Crystal; Case; Functional; Remark; Result
W(110) with 3.5 F/nm² on the terrace; etch step *WOF2 + *F → WOF3(g) (the W is an adatom, and takes F from the terrace), 1.13 nm² surface cell; RPBE//r2SCAN+rVV10; not checked against measurements; "energy of reaction to the adsorbed products, desorption energy not included -0.17 eV; reaction energy with the product kept adsorbed in its lowest-energy geometry found -0.40 eV"
Al(CH₃)I₂* dissociation into AlI₂* and CH₃* on the Al/Sc-terminated Al₃Sc(111) surface; -; r2SCAN+rVV10//rev-vdW-DF2; this method puts whole depositions too far uphill; ΔE_rxn (species adsorbed separately) 0.40 eV
the reaction Ta(CH3)2(NH3)Cl2* → Ta(CH3)2Cl2* + NH3* on N-terminated ε-TaN(10-11); -; r2SCAN+rVV10//rev-vdW-DF2; this method puts whole depositions too far uphill; ΔE_rxn (species adsorbed separately) -0.87 eV
COOH_ads → CO₂_ads + H_ads on silicon-terminated NiSi₂(111); -; RPBE//rev-vdW-DF2; not checked against measurements; ΔE_rxn (species adsorbed separately) 0.07 eV
surface reaction CH₃F_ads → CH₃_ads + F_ads on single-crystal Rh(111); -; optB88-vdW//rev-vdW-DF2; not checked against measurements; ΔE_rxn (species adsorbed separately) -0.30 eV
vitreous Ta₂O₅; reaction Ta-O + NH3 → Ta-NH2 + H-O of one molecule with one Ta-O bond, lowest obtained in a survey of bonds of the same type; r2SCAN on r2SCAN+rVV10 geometries; "the same calculation in r2SCAN+rVV10 missed its lab check on reaction energies; a learned potential made the glass; the search is unsure in glasses with a metal; the attacked bond doesn't fully break"; energy change on reaction, starting from the free gas and the gas-free glass (negative when favoured) -0.34 eV
the reaction H2* → 2 H* on Al/Ni-terminated NiAl(110) precovered with 7.5 Al(CH3) per nm²; 0.94 nm² cell; r2SCAN+rVV10//rev-vdW-DF2; not checked against measurements; ΔE_rxn (species adsorbed separately) -0.34 eV
bond-breaking step that turns adsorbed CNH into adsorbed CN plus hydrogen adatom on N/Ti-terminated TiN(100); -; r2SCAN+rVV10//rev-vdW-DF2; not checked against measurements; ΔE_rxn (species adsorbed separately) -0.44 eV
the reaction CHCHCHCH(CH)O* → CHCHCHCH(C)O* + H* on Mo(111); -; rev-vdW-DF2; not checked against measurements; ΔE_rxn (species adsorbed separately) -0.66 eV
the reaction CCHCHC(C)CC* → CCHCHC(C)C* + C* on Ir(211); -; rev-vdW-DF2; not checked against measurements; ΔE_rxn (species adsorbed separately) -0.23 eV
dissociation of adsorbed Al(CH₃)Br into adsorbed Al(CH₃) and an adsorbed Br atom on Al-terminated γ-TiAl(110); -; rev-vdW-DF2; this method puts whole depositions too far uphill; ΔE_rxn (species adsorbed separately) 0.06 eV
amorphous HfO₂ with 6.7 OH/nm²; "reaction O-H* + HfCpCl3 → O-Hf(C5H5)Cl2* + HCl (HfCpCl3 = trichloro(cyclopentadienyl)hafnium) at a full inhibitor layer of (dimethylamino)trimethylsilane (bound by SiMe3(NMe2) + H* → SiC3H9* + C2H7N; 2.5 per nm²), 1.19 nm² supercell"; optB88-vdW//r2SCAN+rVV10; "not checked against measurements; one patch of a glass that a learned potential made"; overall energy change of reaction from isolated reactants to isolated products -0.07 eV